zinc-blende InAs, substitutional bromine impurity at the arsenic site, q = +2, n_def = 1 × 10²⁰ cm⁻³, no scattering by free carriers by HSE06 (partly with r²SCAN force constants) + T-matrix and Boltzmann transport (remark: the same calculation in r2SCAN missed its lab check on dopants that give free carriers; the defect's scattering is probably a little low) -> κ_L (300 K, boundary MFP 20 nm) 2.65 W/(m K), κ_L (300 K, boundary MFP 100 nm) 4.83 W/(m K), κ_L (300 K, boundary MFP 1000 nm) 8.61 W/(m K)
3C-carborundum, tungsten atom occupying a silicon lattice site (WSi), charge +1, 1 unpaired electron, no free-carrier scattering, 1e20 defects/cm³ by HSE06 (partly with r²SCAN force constants) + T-matrix and Boltzmann transport (remark: the same calculation in r2SCAN missed its lab check on dopants that give free carriers; the defect's scattering is probably a little low; leaves out scattering by the defect's spin or reorientation; from a small supercell, whose images affect the defect strongly; the force constants are rough) -> κ_lat at 300 K with the defect modeled as a pure force-constant perturbation 278 W/(m K)
β-Ga2O3 (C2/m), interstitial Zn, charge +2, no free-carrier scattering, 1e20 defects/cm³, averaged over directions by HSE06 (partly with r²SCAN force constants) + T-matrix and Boltzmann transport (remark: the same calculation in r2SCAN missed its lab check on dopants that give free carriers; the defect's scattering is probably a little low) -> κ_L (300 K, boundary MFP 20 nm) 4.43 W/(m K), κ_L (300 K, boundary MFP 100 nm) 6.47 W/(m K), κ_L (300 K, boundary MFP 1000 nm) 9.51 W/(m K)
bixbyite diindium trioxide, boron atom occupying an indium lattice site (BIn), C2-symmetric In site, charge +3, 1 unpaired electron, B relaxed off the site, no free-carrier scattering by PBEsol (partly with r²SCAN force constants) + T-matrix and Boltzmann transport (remark: the same calculation in r2SCAN missed its lab check on dopants that give free carriers; the defect's scattering is probably a little low; leaves out scattering by the defect's spin or reorientation; rough, as it's largely extrapolated to long waves; rough, as an atom is too loosely held to be harmonic) -> lattice thermal conductivity at 300 K for a defect concentration of 1 × 10²¹ cm⁻³ 4.30 W/(m K)